Relaxed structures from a DFT study of Ru on Si's site at the 30° Shockley partial in Si (Fd-3m)

They can include metastable forms and reference structures, such as a clean host or a free molecule. Learned potentials proposed many of the starting structures, and made any amorphous part.

The defect in the dipole's cell (RuSi575), relaxed in r2SCAN:
576
Lattice="20.5541 -18.8822 0.9265 19.5229 18.8822 -0.7957 0 0 15.3992" pbc="T T T"
Si 11.993 9.034 -0.319
Si 27.568 9.824 -0.263
Si 16.499 5.89 -0.15
Si 25.384 6.67 -0.175
Si 25.363 9.019 -0.183
Si 14.229 9.822 -0.197
Si 14.251 12.198 -0.168
Si 16.551 3.533 -0.085
Si 23.228 3.53 -0.072
Si 23.174 5.883 -0.125
Si 18.725 6.667 -0.123
Si 18.706 9.023 -0.138
Si 20.93 9.805 -0.134
Si 20.939 12.162 -0.105
Si 23.158 12.948 -0.13
Si 16.499 12.95 -0.118
Si 23.19 15.305 -0.064
Si 21.02 2.741 -0.047
Si 16.546 15.304 -0.04
Si 18.794 16.107 -0.014
Si 12.38 -0.411 0.141
Si 18.916 -0.397 0.081
Si 14.552 0.389 0.068
Si 21.121 0.387 0.06
Si 25.757 -2.746 0.246
Si 12.422 -2.779 0.266
Si 28.086 -6.66 0.397
Si 10.288 -6.035 0.437
Si 10.283 -3.726 0.437
Si 30.304 -3.444 0.417
Si 30.32 -5.835 0.5
Si 8.048 -6.727 0.557
Si 5.874 -2.773 0.672
Si 32.58 -2.745 0.813
Si 5.95 -0.392 0.85
Si 3.786 0.41 0.942
Si 39.55 -0.409 1.07
Si 37.36 0.396 1.126
Si 4.063 2.765 1.164
Si 6.332 3.531 1.244
Si 32.844 -0.411 1.327
Si 6.378 5.897 1.319
Si 33.12 3.603 1.441
Si 33.137 5.943 1.483
Si 8.628 6.652 1.517
Si 28.704 6.715 1.611
Si 28.689 9.053 1.633
Si 10.881 9.853 1.575
Si 9.185 -0.624 1.718
Si 10.949 2.694 1.68
Si 30.914 2.861 1.653
Si 13.135 5.88 1.68
Si 26.507 5.896 1.738
Si 15.355 9.034 1.736
Si 13.173 3.517 1.762
Si 26.551 3.543 1.788
Si 19.843 5.88 1.811
Si 15.365 6.67 1.758
Si 22.06 6.663 1.801
Si 22.038 9.016 1.788
Si 17.589 9.81 1.784
Si 24.254 9.798 1.751
Si 24.254 12.147 1.776
Si 17.605 12.169 1.812
Si 19.835 12.952 1.829
Si 28.837 -0.377 1.943
Si 24.482 0.391 1.937
Si 17.68 2.744 1.863
Si 24.353 2.745 1.852
Si 19.898 3.526 1.867
Si 19.881 15.309 1.901
Si 22.108 16.107 1.884
Si 15.597 -0.4 2.042
Si 22.276 -0.4 1.976
Si 11.246 0.367 2.037
Si 17.803 0.392 2.003
Si 17.966 -16.116 2.099
Si 20.19 -15.318 2.08
Si 20.18 -3.535 2.112
Si 15.726 -2.754 2.128
Si 22.398 -2.753 2.116
Si 20.241 -12.961 2.152
Si 15.823 -12.158 2.207
Si 22.47 -12.177 2.168
Si 15.823 -9.808 2.231
Si 22.488 -9.817 2.196
Si 18.039 -9.025 2.193
Si 24.72 -9.039 2.243
Si 18.017 -6.672 2.18
Si 24.711 -6.677 2.22
Si 13.57 -5.906 2.244
Si 20.234 -5.889 2.169
Si 13.527 -3.553 2.193
Si 26.902 -3.527 2.211
Si 26.942 -5.89 2.296
Si 9.168 -2.884 2.329
Si 29.126 -2.705 2.287
Si 30.905 0.599 2.274
Si 29.204 -9.845 2.4
Si 11.389 -9.066 2.35
Si 11.375 -6.728 2.372
Si 31.459 -6.638 2.457
Si 6.942 -5.957 2.501
Si 6.959 -3.618 2.547
Si 33.705 -5.813 2.672
Ru 33.709 -3.489 2.695
Si 7.255 0.366 2.698
Si 35.951 -2.785 2.805
Si 2.715 -0.406 2.86
Si 0.526 0.4 2.913
Si 36.305 -0.438 3.046
Si 34.144 0.378 3.159
Si 7.476 2.707 3.151
Si 34.205 2.759 3.318
Si 32.031 6.715 3.427
Si 9.747 3.434 3.536
Si 29.797 3.707 3.544
Si 9.753 5.826 3.476
Si 29.792 6.018 3.544
Si 11.992 9.035 3.528
Si 11.987 6.652 3.576
Si 14.228 9.822 3.646
Si 27.583 9.809 3.586
Si 14.317 2.736 3.728
Si 27.656 2.767 3.715
Si 16.493 5.885 3.699
Si 23.184 5.882 3.723
Si 18.72 6.665 3.727
Si 25.395 6.673 3.672
Si 18.706 9.022 3.71
Si 25.369 9.023 3.665
Si 20.93 9.807 3.715
Si 14.253 12.198 3.669
Si 20.944 12.164 3.742
Si 16.495 12.956 3.74
Si 23.167 12.95 3.716
Si 27.701 0.4 3.839
Si 21.028 2.742 3.801
Si 16.543 3.527 3.767
Si 23.237 3.528 3.775
Si 16.526 15.313 3.807
Si 23.212 15.308 3.779
Si 18.776 16.108 3.833
Si 18.958 -0.395 3.919
Si 25.529 -0.399 3.911
Si 14.439 0.386 3.949
Si 21.163 0.389 3.898
Si 21.275 -16.114 3.998
Si 16.885 -15.312 4.048
Si 23.517 -15.321 4.022
Si 19.058 -2.749 4.026
Si 12.226 -0.429 4.047
Si 16.92 -12.956 4.114
Si 23.575 -12.961 4.096
Si 19.139 -12.17 4.086
Si 19.147 -9.814 4.115
Si 21.371 -9.031 4.118
Si 21.352 -6.675 4.103
Si 16.903 -5.892 4.105
Si 23.578 -5.897 4.13
Si 16.849 -3.539 4.052
Si 23.529 -3.541 4.064
Si 12.415 -2.775 4.123
Si 25.75 -2.746 4.101
Si 25.818 -12.187 4.161
Si 12.51 -9.836 4.246
Si 25.845 -9.82 4.181
Si 14.714 -9.029 4.165
Si 14.693 -6.68 4.156
Si 28.094 -6.661 4.248
Si 28.085 -9.04 4.297
Si 10.244 -5.916 4.294
Si 30.33 -5.844 4.343
Si 10.224 -3.555 4.301
Si 30.362 -3.465 4.252
Si 8.046 -6.727 4.408
Si 5.916 -2.792 4.514
Si 32.669 -2.74 4.623
Si 6.13 -0.43 4.637
Si 3.923 0.392 4.746
Si 30.943 0.611 4.73
Si 32.988 -0.41 5.049
Si 39.494 -0.409 4.958
Si 37.304 0.399 5.027
Si 4.082 2.756 5.003
Si 6.345 3.52 5.077
Si 6.385 5.889 5.16
Si 33.136 3.613 5.26
Si 33.143 5.95 5.329
Si 30.936 2.865 5.38
Si 8.631 6.647 5.363
Si 10.875 9.845 5.427
Si 10.921 2.68 5.545
Si 13.125 5.87 5.532
Si 28.7 6.718 5.507
Si 28.689 9.055 5.506
Si 13.157 3.502 5.615
Si 26.545 3.546 5.639
Si 26.502 5.898 5.595
Si 15.359 6.664 5.607
Si 22.062 6.663 5.646
Si 15.354 9.029 5.582
Si 22.037 9.015 5.636
Si 17.589 9.805 5.631
Si 24.253 9.796 5.6
Si 24.249 12.145 5.63
Si 28.993 -0.358 5.692
Si 17.685 2.746 5.708
Si 24.347 2.745 5.71
Si 19.901 3.527 5.714
Si 19.845 5.881 5.657
Si 17.611 12.165 5.657
Si 19.84 12.952 5.675
Si 19.886 15.309 5.741
Si 22.117 16.108 5.721
Si 15.632 -0.4 5.846
Si 17.828 0.393 5.824
Si 24.447 0.391 5.831
Si 20.184 -15.316 5.938
Si 22.25 -0.401 5.854
Si 17.956 -16.113 5.959
Si 20.237 -12.958 6.005
Si 22.467 -12.171 6.021
Si 22.489 -9.811 6.047
Si 18.04 -9.024 6.044
Si 18.015 -6.671 6.033
Si 20.232 -5.89 6.021
Si 13.533 -3.556 6.041
Si 20.177 -3.535 5.964
Si 15.731 -2.754 5.969
Si 22.394 -2.754 5.969
Si 11.089 0.348 5.987
Si 15.828 -12.153 6.052
Si 15.824 -9.804 6.081
Si 24.724 -9.031 6.094
Si 24.718 -6.668 6.07
Si 13.576 -5.909 6.086
Si 26.953 -5.878 6.143
Si 26.933 -3.51 6.054
Si 29.178 -2.691 6.116
Si 29.203 -9.852 6.249
Si 11.389 -9.069 6.175
Si 11.379 -6.732 6.173
Si 31.448 -6.654 6.312
Si 9.142 -2.874 6.306
Si 6.936 -5.96 6.355
Si 6.941 -3.623 6.425
Si 33.695 -5.9 6.517
Si 33.743 -3.535 6.597
Si 35.998 -2.764 6.676
Si 2.778 -0.406 6.657
Si 0.585 0.398 6.724
Si 7.089 0.394 6.652
Si 36.157 -0.4 6.937
Si 9.14 -0.621 6.962
Si 7.446 2.724 7.022
Si 33.952 0.426 7.054
Si 34.162 2.787 7.174
Si 9.745 5.83 7.33
Si 32.032 6.716 7.275
Si 9.731 3.442 7.393
Si 29.853 3.546 7.383
Si 29.833 5.906 7.389
Si 11.983 6.65 7.428
Si 11.992 9.03 7.378
Si 27.568 9.823 7.435
Si 16.499 5.89 7.547
Si 25.384 6.67 7.524
Si 25.363 9.019 7.516
Si 14.232 9.81 7.496
Si 14.259 12.177 7.518
Si 27.853 0.417 7.632
Si 14.331 2.737 7.574
Si 27.664 2.764 7.556
Si 16.55 3.533 7.614
Si 23.228 3.53 7.626
Si 23.174 5.883 7.574
Si 18.725 6.667 7.576
Si 18.706 9.023 7.56
Si 20.93 9.805 7.565
Si 20.939 12.163 7.595
Si 23.158 12.948 7.569
Si 16.501 12.952 7.582
Si 23.189 15.305 7.633
Si 25.64 -0.395 7.729
Si 21.02 2.741 7.652
Si 16.56 15.311 7.656
Si 18.801 16.106 7.684
Si 21.289 -16.115 7.841
Si 12.379 -0.411 7.84
Si 18.915 -0.397 7.781
Si 14.551 0.389 7.767
Si 21.12 0.387 7.759
Si 16.864 -15.314 7.903
Si 23.529 -15.323 7.863
Si 23.582 -12.963 7.939
Si 19.133 -12.171 7.938
Si 16.841 -3.537 7.904
Si 23.539 -3.534 7.908
Si 19.049 -2.75 7.877
Si 25.768 -2.745 7.943
Si 16.911 -12.957 7.965
Si 25.824 -12.192 8.005
Si 19.147 -9.814 7.965
Si 25.847 -9.823 8.029
Si 14.708 -9.032 8.017
Si 21.372 -9.03 7.969
Si 14.683 -6.682 8.009
Si 21.357 -6.672 7.952
Si 16.893 -5.891 7.957
Si 23.583 -5.892 7.978
Si 12.421 -2.779 7.966
Si 12.495 -9.819 8.097
Si 28.085 -9.039 8.146
Si 28.09 -6.658 8.099
Si 10.288 -6.036 8.136
Si 10.283 -3.727 8.136
Si 30.334 -3.444 8.134
Si 30.326 -5.835 8.198
Si 8.048 -6.727 8.256
Si 5.874 -2.773 8.37
Si 32.6 -2.715 8.523
Si 5.95 -0.392 8.55
Si 3.786 0.409 8.642
Si 39.551 -0.408 8.768
Si 37.362 0.399 8.822
Si 4.063 2.764 8.864
Si 6.331 3.53 8.944
Si 32.823 -0.377 8.988
Si 6.377 5.895 9.019
Si 33.118 3.61 9.14
Si 33.136 5.949 9.184
Si 8.626 6.649 9.217
Si 28.703 6.718 9.311
Si 28.689 9.056 9.333
Si 10.876 9.841 9.276
Si 9.185 -0.625 9.418
Si 10.949 2.694 9.38
Si 30.909 2.875 9.354
Si 13.135 5.88 9.379
Si 26.507 5.897 9.437
Si 15.357 9.029 9.435
Si 13.173 3.516 9.461
Si 26.551 3.544 9.486
Si 19.843 5.881 9.51
Si 15.366 6.668 9.458
Si 22.06 6.664 9.5
Si 22.038 9.017 9.487
Si 17.59 9.808 9.482
Si 24.254 9.799 9.451
Si 24.254 12.148 9.476
Si 17.607 12.168 9.511
Si 19.837 12.952 9.529
Si 28.833 -0.376 9.642
Si 24.48 0.392 9.635
Si 17.68 2.746 9.562
Si 24.352 2.746 9.55
Si 19.898 3.526 9.567
Si 19.887 15.309 9.601
Si 22.112 16.106 9.584
Si 15.597 -0.399 9.741
Si 22.275 -0.399 9.674
Si 11.246 0.368 9.737
Si 17.803 0.393 9.703
Si 17.965 -16.114 9.799
Si 20.19 -15.318 9.78
Si 20.18 -3.534 9.809
Si 15.725 -2.753 9.827
Si 22.398 -2.752 9.812
Si 20.241 -12.961 9.851
Si 15.824 -12.156 9.907
Si 22.471 -12.177 9.868
Si 15.823 -9.807 9.931
Si 22.488 -9.817 9.896
Si 18.039 -9.024 9.892
Si 24.72 -9.038 9.942
Si 18.016 -6.672 9.879
Si 24.71 -6.676 9.92
Si 13.571 -5.905 9.943
Si 20.233 -5.888 9.868
Si 13.527 -3.552 9.892
Si 26.904 -3.526 9.913
Si 26.941 -5.889 9.996
Si 9.168 -2.884 10.028
Si 29.128 -2.703 9.99
Si 30.894 0.615 9.965
Si 29.201 -9.851 10.1
Si 11.389 -9.066 10.051
Si 11.376 -6.728 10.072
Si 31.45 -6.658 10.158
Si 6.942 -5.957 10.201
Si 6.958 -3.618 10.246
Si 33.7 -5.905 10.359
Si 33.748 -3.542 10.433
Si 7.255 0.365 10.398
Si 36.014 -2.774 10.514
Si 2.715 -0.407 10.56
Si 0.525 0.399 10.613
Si 36.291 -0.42 10.74
Si 34.127 0.379 10.839
Si 7.476 2.706 10.851
Si 34.201 2.761 11.014
Si 32.031 6.715 11.129
Si 9.747 3.433 11.236
Si 29.794 3.717 11.245
Si 9.752 5.825 11.176
Si 29.79 6.025 11.246
Si 11.992 9.031 11.231
Si 11.987 6.65 11.277
Si 14.231 9.813 11.348
Si 27.583 9.81 11.287
Si 14.318 2.737 11.428
Si 27.655 2.771 11.413
Si 16.493 5.887 11.401
Si 23.184 5.883 11.422
Si 18.721 6.665 11.427
Si 25.395 6.674 11.371
Si 18.706 9.022 11.41
Si 25.369 9.024 11.365
Si 20.93 9.807 11.415
Si 14.253 12.181 11.371
Si 20.944 12.164 11.443
Si 16.495 12.952 11.439
Si 23.167 12.95 11.417
Si 27.696 0.404 11.537
Si 21.029 2.743 11.5
Si 16.543 3.528 11.468
Si 23.237 3.529 11.474
Si 16.548 15.312 11.514
Si 23.213 15.308 11.481
Si 18.787 16.105 11.538
Si 18.958 -0.394 11.618
Si 25.524 -0.397 11.61
Si 14.439 0.387 11.648
Si 21.163 0.39 11.597
Si 21.275 -16.115 11.698
Si 16.884 -15.315 11.748
Si 23.517 -15.321 11.722
Si 19.058 -2.748 11.725
Si 12.226 -0.428 11.747
Si 16.919 -12.958 11.813
Si 23.576 -12.961 11.796
Si 19.138 -12.171 11.786
Si 19.146 -9.814 11.814
Si 21.37 -9.032 11.818
Si 21.35 -6.676 11.802
Si 16.904 -5.891 11.805
Si 23.576 -5.897 11.828
Si 16.85 -3.538 11.751
Si 23.522 -3.541 11.76
Si 12.414 -2.774 11.823
Si 25.74 -2.745 11.796
Si 25.818 -12.187 11.861
Si 12.51 -9.835 11.947
Si 25.844 -9.819 11.881
Si 14.715 -9.028 11.866
Si 14.694 -6.679 11.856
Si 28.091 -6.66 11.948
Si 28.084 -9.04 11.997
Si 10.245 -5.915 11.994
Si 30.33 -5.842 12.045
Si 10.223 -3.554 12
Si 30.342 -3.455 11.978
Si 8.046 -6.726 12.108
Si 5.916 -2.792 12.214
Si 6.13 -0.43 12.337
Si 32.624 -2.734 12.354
Si 3.922 0.392 12.446
Si 30.936 0.609 12.421
Si 32.986 -0.409 12.738
Si 39.492 -0.409 12.658
Si 37.3 0.395 12.724
Si 4.082 2.756 12.703
Si 6.345 3.52 12.777
Si 6.385 5.888 12.859
Si 33.137 3.605 12.963
Si 33.143 5.945 13.03
Si 30.934 2.862 13.076
Si 8.631 6.647 13.062
Si 10.874 9.844 13.127
Si 10.922 2.681 13.245
Si 13.126 5.871 13.233
Si 28.7 6.72 13.21
Si 28.689 9.057 13.207
Si 13.158 3.502 13.316
Si 26.544 3.547 13.339
Si 26.502 5.899 13.295
Si 15.359 6.666 13.311
Si 22.063 6.663 13.346
Si 15.353 9.032 13.288
Si 22.037 9.016 13.336
Si 17.589 9.804 13.331
Si 24.253 9.796 13.3
Si 24.249 12.145 13.33
Si 28.984 -0.356 13.389
Si 17.685 2.746 13.409
Si 24.347 2.746 13.409
Si 19.901 3.527 13.414
Si 19.845 5.882 13.357
Si 17.61 12.163 13.359
Si 19.839 12.951 13.376
Si 19.889 15.308 13.445
Si 22.119 16.107 13.425
Si 15.633 -0.4 13.546
Si 17.829 0.393 13.524
Si 24.446 0.393 13.532
Si 20.182 -15.318 13.637
Si 22.249 -0.401 13.554
Si 17.954 -16.117 13.658
Si 20.236 -12.96 13.704
Si 22.466 -12.173 13.721
Si 22.487 -9.813 13.747
Si 18.039 -9.025 13.744
Si 18.014 -6.672 13.733
Si 20.231 -5.89 13.721
Si 13.534 -3.556 13.741
Si 20.175 -3.536 13.663
Si 15.731 -2.754 13.669
Si 22.391 -2.753 13.668
Si 11.089 0.348 13.688
Si 15.828 -12.156 13.752
Si 15.824 -9.806 13.781
Si 24.721 -9.033 13.794
Si 24.713 -6.67 13.768
Si 13.576 -5.908 13.786
Si 26.947 -5.88 13.842
Si 26.905 -3.514 13.753
Si 29.136 -2.69 13.813
Si 29.202 -9.853 13.949
Si 11.389 -9.068 13.876
Si 11.379 -6.731 13.874
Si 31.443 -6.656 14.014
Si 9.142 -2.874 14.006
Si 6.936 -5.96 14.056
Si 6.941 -3.622 14.126
Si 33.692 -5.907 14.217
Si 33.743 -3.543 14.295
Si 35.999 -2.769 14.373
Si 2.776 -0.406 14.358
Si 0.583 0.397 14.423
Si 7.09 0.394 14.352
Si 36.159 -0.407 14.637
Si 9.141 -0.621 14.661
Si 7.447 2.725 14.721
Si 33.949 0.395 14.761
Si 34.157 2.766 14.877
Si 9.745 5.832 15.03
Si 32.033 6.714 14.976
Si 9.732 3.443 15.093
Si 29.856 3.54 15.083
Si 29.835 5.902 15.089
Si 11.984 6.652 15.128
Si 27.853 0.419 15.334
Si 14.331 2.737 15.274
Si 27.663 2.765 15.257
Si 25.64 -0.395 15.429
Si 21.289 -16.116 15.541
Si 16.859 -15.324 15.603
Si 23.529 -15.323 15.562
Si 23.581 -12.964 15.639
Si 19.13 -12.176 15.638
Si 16.841 -3.537 15.604
Si 23.531 -3.535 15.61
Si 19.049 -2.75 15.578
Si 16.907 -12.964 15.666
Si 25.824 -12.193 15.705
Si 19.145 -9.817 15.664
Si 25.846 -9.824 15.729
Si 14.708 -9.033 15.716
Si 21.37 -9.032 15.668
Si 14.683 -6.683 15.709
Si 21.355 -6.674 15.651
Si 16.894 -5.891 15.657
Si 23.582 -5.893 15.678
Si 12.495 -9.821 15.796
Si 28.084 -9.04 15.846
